DFT results

Crystal & Symmetry & System & Functional & Remark & Result \\
\hline
NaTePO$_5$ & P$\bar{1}$ & oxygen-site nitrogen (site 5 of 5), 1 in 20 & HSE06 & - & lattice parameter a 5.798 Å; b-axis length 6.595 Å; c-axis lattice parameter 7.009 Å; mean dopant–nearest-neighbour distance 1.656 Å; ΔV/V (per-atom volumes) 0.658 % \\
Mg$_2$Ir$_2$Al & Immm & (010) surface plane, 5.6 Å film & WC & - & vacuum work function 3.91 eV \\
Sr$_2$YSbO$_6$ & R$\bar{3}$ & (11$\bar{2}$0) surface plane, 5.9 Å film & HISS & - & calculated E$_{gap}$ 4.70 eV \\
FeAl$_6$Ge$_2$ & P31m & germanium-site lead, 1 in 12 & r2SCAN & - & energy of substitution 0.94 eV \\
Ca$_6$Sn$_2$O & P$\bar{3}$m1 & neutral helium at an interstitial site, 27-atom cell, from the pure elements & HSE06 & doubtful: it includes the strain energy of another functional's geometry & formation energy E$_f$ 1.77 eV \\
ordered GeSb$_2$S$_{0.5}$Te$_{3.5}$ & Pm & freestanding sheet, 1 layer & PET-OMat-S (machine-learned potential) & doubtful: it includes the strain energy of another functional's geometry & formation energy -0.09 eV atom⁻¹ \\
NbCoP & Pnma & (010) surface plane, 7.1 Å film & LDA & doubtful: it includes the strain energy of another functional's geometry & surface energy γ 2.97 J m-2 \\
WZnAl$_2$ & I$\bar{4}$m2 & (100) surface plane, 5.5 Å film & PBEsol & - & vacuum work function 4.53 eV \\
BaZnSn & P6$_3$/mmc & (11$\bar{2}$0) surface plane, 9.3 Å film & GAM & doubtful: it includes the strain energy of another functional's geometry & surface energy γ 0.49 J m-2 \\
tetragonal Cs2PdI2Cl4 & I4/mmm & - & DD-r²SCANH & - & calculated largest energy gap near the Fermi level 1.694 eV; calculated ε(lowest unoccupied) − ε(highest occupied) 1.694 eV \\
Lu3NbO7 & Cmcm & - & PBEsol & - & hole conductivity effective mass (directional harmonic mean) 3.420 m0 \\
A15 W$_3$Si & - & - & HISS & - & density of states within about 0.4 eV of the Fermi energy 0.338 states/eV per atom \\
ordered Co$_2$Si$_{0.25}$Ge$_{0.75}$ & Pm & - & SevenNet-l3i5 (machine-learned potential) & - & formation energy -0.25 eV atom⁻¹ \\
Co$_5$Ni$_2$ & C2/m & (001) surface plane, 10.8 Å film & r²SCAN+rVV10 & - & vacuum work function 4.32 eV \\
TaNb$_2$Al & P4/mmm & (110) surface plane, 9.5 Å film & PBEsol & - & surface energy γ 2.32 J m-2 \\
RhPoAt & C2/m & sheet, 3 layers & N12-SX & - & calculated E$_{gap}$ 0.70 eV \\
Hf$_3$Rh$_2$Al$_3$ & P$\bar{6}$2m & neutral antisite rhodium on the hafnium sublattice, 24-atom cell & r2SCAN & - & mean outward relaxation of the nearest neighbours around the defect -0.129 Å; largest host-atom relaxation distance 0.646 Å \\
ScTiGe$_4$ & Amm2 & (010) surface plane, 5.6 Å film & PBEsol & - & density of states within about 0.2 eV of the Fermi energy 0.792 states/eV per atom \\
Mn$_2$SnS$_4$ & Cmmm & sulfur-site nitrogen (5-fold site), 1 in 16 & HSE06 & doubtful & net spin magnetisation per cell 0.250 Bohr magnetons; largest local magnetic moment (spin contribution) 4.451 Bohr magnetons \\
Cs$_2$TeCl$_4$Br$_2$ & I4/mmm & (100) surface plane, 7.5 Å film & HSE06 & - & mean distance to the closest neighbouring atom 2.821 Å; film thickness measured between the outermost atomic centers 7.298 Å; minimum atomic pair distance r$_{min}$ 2.486 Å \\
Ba6RuPtPd8Au8 & P2 & - & HISS+SOC & - & density of states within about 0.4 eV of the Fermi energy 0.261 states/eV per atom \\
CrPd$_8$ & I4/mmm & - & HSE03 & not the ground state & net magnetization 0.20 μ_B/atom \\
YSc$_2$N$_3$ & P4/nmm & - & r2SCAN & doubtful & electron effective mass m* 0.24 m0 \\
BaPdAsO$_5$ & C2/c & arsenic-site carbon, 1 in 4 & MGGAC & doubtful: the moment doesn't fit the electron count, so bands are partly filled on this k-mesh & net spin magnetisation per cell 1.664 Bohr magnetons; largest local magnetic moment (spin contribution) 0.445 Bohr magnetons \\
ZrNbMn$_2$ & P4/mmm & (110) surface plane, 6.5 Å film & optPBE-vdW & - & vacuum work function 4.38 eV \\
Cd6S5Se & Pmmm & neutral Cd vacancy (site 3 of 4), 24-atom cell, from the pure elements & SevenNet-0 (machine-learned potential) & - & formation energy E$_f$ 1.77 eV \\
Hf$_4$AlP & P4/mcc & (101) surface plane, 8.2 Å film & PBEsol & - & surface energy γ 2.13 J m-2 \\
In$_2$Ga$_4$P$_3$As$_3$ & P1 & indium-site cadmium (next to 2 As and 2 P), 1 in 4 & PBEsol & - & energy of substitution 0.58 eV \\
BaSi2 & P4332 & Re substituting for Si, 1 in 16 & vdW-DF-C09 & doubtful: it includes the strain energy of another functional's geometry & energy of substitution 2.07 eV \\
RhCo$_3$ & P6$_3$/mmc & (0001) surface plane, 8.1 Å film & HSE03 & doubtful: the cells may be in different spin or electronic states, so their differences needn't come from the stated change & vacuum work function 4.54 eV \\
ZrRuCoGa & F-43m & (110) surface, 8.6 Å film & PBEsol & - & vacuum work function 4.24 eV \\
PdAg$_8$ & I4/mmm & neutral silver monovacancy (next to 11 Ag and 1 Pd), 27-atom cell, Pd-rich & r²SCAN+rVV10 & - & formation energy E$_f$ 1.05 eV \\